formula; space group; system; functional; volume [Å³ per atom]
YSeH; P6̄m2, no. 187; -2.4% strain applied along the [112̄0] axis; LDA; 15.4